{"formula": "rhombohedral Ti3S3Se2Te", "sg": "R3, rhombohedral", "case": "uniaxial strain ∥ [0001]: +2.4%", "xc": "HSE06+D3(BJ)", "calculated E_gap [eV]": 0.00}
{"formula": "monoclinic K2NaLiZn2O4", "sg": "Cm, monoclinic", "case": "fixed Rb2NaLiZn2O4 cell", "xc": "PBE0-1/3+SOC", "calculated E_gap [eV]": 4.54}
{"formula": "rhombohedral In3Ga2AsSb4", "sg": "R3m, rhombohedral", "case": "fixed In3Al2AsSb4 cell", "xc": "r2SCAN meta-GGA", "calculated E_gap [eV]": 0.00}
{"formula": "rhombohedral HgGeO3", "sg": "R-3c, rhombohedral", "xc": "HSE06 hybrid DFT", "calculated E_gap [eV]": 1.61}